Relaxed structures from a DFT study of the aqueous equilibrium [Zn(H2O)6]²⁺ + C6H18N4 ⇌ [Zn(C6H18N4)(H2O)2]²⁺ + 4 H2O; ligand, in any protonation state: triethylenetetramine

They can include metastable forms and fragments. Learned potentials proposed many of the starting structures.

A dissolved species (6 C, 20 H, 4 N, 1 O and 1 Zn atoms, charge +2, singlet), relaxed in B3LYP-D4 in a continuum of water:
32
pbc="F F F"
Zn 0.707 -0.412 0.004
N -0.104 -1.916 1.219
C -0.453 -1.326 2.531
C -1.054 0.059 2.32
N -0.102 0.903 1.576
C -0.68 2.089 0.918
C -1.234 1.731 -0.462
N -0.179 1.071 -1.245
C -0.586 0.395 -2.486
C 0.547 -0.524 -2.941
N 0.898 -1.463 -1.853
H 0.535 -2.706 1.334
H -0.942 -2.294 0.767
H -1.158 -1.963 3.087
H 0.472 -1.247 3.123
H -1.323 0.51 3.291
H -1.977 -0.029 1.727
H 0.644 1.197 2.209
H -1.474 2.548 1.532
H 0.124 2.832 0.805
H -2.075 1.027 -0.369
H -1.611 2.64 -0.96
H 0.549 1.758 -1.466
H -0.836 1.113 -3.285
H -1.488 -0.198 -2.269
H 1.44 0.077 -3.17
H 0.253 -1.055 -3.86
H 1.828 -1.859 -2.004
H 0.25 -2.255 -1.845
O 2.733 -0.072 0.367
H 2.962 0.163 1.282
H 3.336 -0.793 0.123

A dissolved species (6 C, 22 H, 4 N, 2 O and 1 Zn atoms, charge +2, singlet), relaxed in B3LYP-D4 in a continuum of water:
35
pbc="F F F"
Zn -0.225 -0.238 -0.653
N 0.001 1.754 -1.384
C 1.213 2.332 -0.762
C 2.295 1.264 -0.603
N 1.776 0.098 0.138
C 1.676 0.29 1.605
C 0.452 -0.417 2.19
N -0.74 -0.012 1.436
C -1.976 -0.781 1.63
C -2.927 -0.487 0.47
N -2.269 -0.779 -0.826
H 0.106 1.718 -2.4
H -0.81 2.348 -1.201
H 1.613 3.171 -1.352
H 0.926 2.73 0.222
H 2.614 0.909 -1.596
H 3.175 1.705 -0.107
H 2.363 -0.713 -0.056
H 2.589 -0.061 2.109
H 1.588 1.368 1.806
H 0.557 -1.509 2.105
H 0.37 -0.176 3.264
H -0.93 0.978 1.615
H -2.471 -0.544 2.587
H -1.715 -1.85 1.644
H -3.193 0.581 0.477
H -3.856 -1.065 0.591
H -2.76 -0.305 -1.587
H -2.322 -1.779 -1.031
O 0.375 -0.999 -2.687
O 0.14 -2.541 -0.347
H -0.209 -0.695 -3.4
H 1.26 -0.695 -2.945
H 0.848 -2.785 0.269
H 0.465 -2.815 -1.219

A dissolved species (6 C, 18 H, 4 N and 1 Zn atoms, charge +2, singlet), relaxed in B3LYP-D4 in a continuum of water:
29
pbc="F F F"
Zn -0.181 -0.795 0.505
N 1.175 -1.059 1.992
C 1.251 0.249 2.701
C 1.178 1.391 1.692
N -0.056 1.264 0.88
C -0.035 1.935 -0.44
C 0.72 1.104 -1.483
N 0.269 -0.306 -1.484
C -1 -0.583 -2.2
C -1.616 -1.875 -1.673
N -1.81 -1.78 -0.199
H 0.942 -1.811 2.645
H 2.088 -1.299 1.593
H 0.398 0.302 3.395
H 2.178 0.323 3.289
H 1.212 2.361 2.211
H 2.044 1.341 1.016
H -0.849 1.616 1.421
H 0.425 2.934 -0.373
H -1.082 2.071 -0.746
H 1.796 1.094 -1.257
H 0.592 1.566 -2.475
H 1.007 -0.892 -1.878
H -1.69 0.255 -2.019
H -0.835 -0.655 -3.286
H -2.571 -2.074 -2.182
H -0.941 -2.722 -1.865
H -1.948 -2.708 0.209
H -2.659 -1.246 0.013

A dissolved species (6 C, 22 H, 4 N, 2 O and 1 Zn atoms, charge +2, singlet), relaxed in B3LYP-D4 in a continuum of water:
35
pbc="F F F"
Zn -0.855 0.022 0.215
N 0.377 3.298 0.291
C 1.485 2.579 0.98
C 1.976 1.36 0.209
N 1.253 0.106 0.534
C 1.796 -1.06 -0.205
C 1.177 -1.166 -1.597
N -0.292 -1.222 -1.502
C -0.86 -2.558 -1.239
C -2.231 -2.419 -0.588
N -2.107 -1.603 0.639
H 0.016 4.056 0.882
H 0.715 3.736 -0.574
H 2.313 3.29 1.098
H 1.133 2.3 1.982
H 1.902 1.543 -0.874
H 3.045 1.219 0.438
H 1.388 -0.069 1.533
H 2.893 -0.994 -0.288
H 1.56 -1.959 0.382
H 1.44 -0.284 -2.198
H 1.587 -2.051 -2.112
H -0.705 -0.844 -2.355
H -0.934 -3.155 -2.163
H -0.186 -3.093 -0.553
H -2.649 -3.415 -0.374
H -2.922 -1.901 -1.27
H -3.026 -1.296 0.967
H -1.706 -2.161 1.398
O -1.601 1.724 -0.375
O -1.102 0.724 2.376
H -0.473 2.653 0.011
H -1.701 1.749 -1.337
H -2.033 0.751 2.647
H -0.673 0.143 3.024

A dissolved species with 12 outer waters (6 C, 44 H, 4 N, 13 O and 1 Zn atoms, charge +2, singlet), relaxed in B3LYP-D4 in a continuum of water:
68
pbc="F F F"
Zn -0.636 0.54 0.266
N -2.074 -0.621 1.246
C -2.148 -0.195 2.658
C -2.082 1.326 2.741
N -0.855 1.804 2.086
C -0.864 3.21 1.652
C -1.498 3.351 0.266
N -0.815 2.448 -0.668
C -1.453 2.228 -1.972
C -0.815 1.009 -2.637
N -0.905 -0.155 -1.734
H -1.871 -1.627 1.175
H -2.977 -0.474 0.787
H -3.066 -0.559 3.146
H -1.289 -0.636 3.189
H -2.139 1.654 3.793
H -2.948 1.755 2.213
H -0.053 1.64 2.696
H -1.396 3.857 2.371
H 0.18 3.552 1.61
H -2.562 3.071 0.299
H -1.442 4.404 -0.061
H 0.145 2.784 -0.824
H -1.361 3.109 -2.631
H -2.527 2.045 -1.804
H 0.248 1.211 -2.833
H -1.303 0.815 -3.606
H -0.243 -0.883 -2.006
H -1.84 -0.575 -1.798
O 1.301 -0.064 0.608
H 1.696 0.406 1.397
H 1.889 0.147 -0.176
O 5.465 0.101 -1.107
H 5.843 0.778 -0.524
H 5.652 -0.738 -0.656
O 2.888 3.622 1.415
H 2.647 3.475 0.465
H 3.836 3.823 1.409
O 1.966 -1.081 -3.551
H 1.505 -1.832 -3.095
H 1.281 -0.644 -4.078
O -1.71 -5.583 2.688
H -2.435 -6.163 2.406
H -1.969 -5.287 3.575
O 0.839 -3.121 -2.158
H 1.103 -3.032 -1.214
H -0.128 -3.294 -2.119
O 2.774 0.52 -1.507
H 3.738 0.351 -1.376
H 2.49 -0.033 -2.281
O -1.265 -3.474 0.937
H -1.418 -4.219 1.562
H -0.292 -3.324 0.908
O 1.367 -2.783 0.56
H 2.14 -3.149 1.016
H 1.412 -1.802 0.676
O 2.234 1.313 2.684
H 3.021 0.949 3.117
H 2.531 2.164 2.267
O -1.894 -3.623 -1.668
H -1.718 -3.667 -0.688
H -2.193 -4.509 -1.921
O 2.09 3.115 -1.144
H 2.369 2.194 -1.382
H 2.426 3.685 -1.851
O -3.664 -1.527 -1.92
H -4.123 -1.444 -1.071
H -3.106 -2.336 -1.825

A dissolved species with 12 outer waters (6 C, 46 H, 4 N, 14 O and 1 Zn atoms, charge +2, singlet), relaxed in B3LYP-D4 in a continuum of water:
71
pbc="F F F"
Zn 0.191 0.636 0.447
N 0.469 2.711 0.003
C 1.654 3.191 0.74
C 2.717 2.096 0.828
N 2.149 0.86 1.394
C 1.96 0.874 2.861
C 0.717 0.085 3.277
N -0.433 0.577 2.516
C -1.67 -0.207 2.56
C -2.571 0.226 1.402
N -1.846 0.14 0.117
H 0.611 2.809 -1.004
H -0.353 3.275 0.232
H 2.092 4.087 0.273
H 1.326 3.479 1.75
H 3.088 1.859 -0.18
H 3.573 2.463 1.421
H 2.742 0.066 1.148
H 2.849 0.474 3.375
H 1.841 1.918 3.188
H 0.849 -0.984 3.055
H 0.573 0.182 4.368
H -0.644 1.546 2.788
H -2.209 -0.085 3.515
H -1.411 -1.272 2.459
H -2.874 1.273 1.548
H -3.486 -0.387 1.393
H -2.262 0.769 -0.577
H -1.909 -0.805 -0.264
O 0.768 0.118 -1.581
O 0.581 -1.757 0.579
H 0.61 0.824 -2.251
H 1.645 -0.303 -1.749
H 1.531 -1.913 0.803
H 0.524 -2.017 -0.354
O -1.329 3.447 3.012
H -1.684 3.619 2.111
H -0.538 4.004 3.073
O -1.162 -3.764 1.072
H -0.542 -2.994 1.119
H -1.459 -3.936 1.978
O -0.266 1.932 -3.306
H -0.677 1.297 -3.951
H 0.178 2.612 -3.835
O 3.3 -1.951 0.822
H 3.737 -2.791 1.026
H 3.363 -1.845 -0.159
O -1.537 0.003 -4.724
H -1.158 -0.302 -5.562
H -1.37 -0.729 -4.079
O -0.886 -1.792 -2.755
H -0.388 -1.108 -2.253
H -1.578 -2.137 -2.14
O 1.3 -3.502 -2.476
H 1.087 -4.121 -1.737
H 0.473 -2.987 -2.626
O 2.964 -1.489 -1.844
H 2.42 -2.281 -2.116
H 3.657 -1.391 -2.514
O -2.427 3.949 0.505
H -2.468 3.436 -0.339
H -2.445 4.881 0.243
O -2.719 -2.925 -1.042
H -2.268 -3.232 -0.22
H -3.51 -2.452 -0.742
O -2.505 2.427 -1.763
H -3.229 2.619 -2.377
H -1.697 2.349 -2.325
O 0.619 -5.282 -0.441
H 1.369 -5.533 0.12
H -0.016 -4.839 0.168
